W₃MoSe₄Te₄ [Pm], substitutional tantalum impurity at the tungsten site (Ta_W) (next to 4 Se, 2 Te and 2 W), 1/6 substitution by r2SCAN+rVV10 → substitution energy -0.84 eV
Sc₂InN₃ [P3̄m1], substitutional germanium impurity at the indium site (Ge_In), in-plane biaxial strain of +3%, (0001) orientation (pseudocubic {111}), 1-in-4 substitution by revPBE (remark: doubtful: it includes the strain energy of another functional's geometry) → substitution energy 1.16 eV
TiMoN₂ [P3̄m1], substitutional boron impurity at the nitrogen site (B_N), 1/18 substitution by PET-MAD-S 1.6 (machine-learned potential) → substitution energy 2.14 eV
Zn6S4SeTe [P3m1], Sb substituting for Te, 1 in 4 by GGA-PBEsol → substitution energy 0.96 eV
InGaPSb [R3m], substitutional zinc impurity at the indium site (Zn_In), 1/7 substitution by WC (remark: doubtful: it includes the strain energy of another functional's geometry) → substitution energy -0.14 eV
Pb₄SSe₃ [R3̄m], substitutional antimony impurity at the selenium site (Sb_Se) (site 1 of 2), 1/12 substitution by DFT-LDA → substitution energy 1.57 eV
WMo2SnTe8 [Pm], Sb substituting for Te (site 8 of 8), 1 in 16 by r2SCAN+D3(BJ) → substitution energy 0.73 eV
Al₂AsSb [P2], substitutional tin impurity at the aluminum site (Sn_Al) (site 2 of 2), 1/12 substitution by DFT-LDA → substitution energy 1.37 eV
Ge₃Si₃C₂ [R3m], substitutional arsenic impurity at the silicon site (As_Si) (next to 3 C and 1 Si), 1/12 substitution by GGA-PBE → substitution energy 0.94 eV
MnP-type platinum monosilicide, substitutional arsenic impurity at the silicon site (As_Si), 1/16 substitution by GGA-PBEsol → substitution energy 1.30 eV
B20 cobalt monosilicide [P2₁3], substitutional zinc impurity at the silicon site (Zn_Si), 1/16 substitution by GGA-PBE (remark: doubtful: it includes the strain energy of another functional's geometry) → substitution energy 1.19 eV
CdSnSb₂ [R3m], substitutional sulfur impurity at the antimony site (S_Sb) (next to 1 Cd and 3 Sn), 1/14 substitution by r2SCAN meta-GGA (remark: doubtful: it includes the strain energy of another functional's geometry) → substitution energy 0.16 eV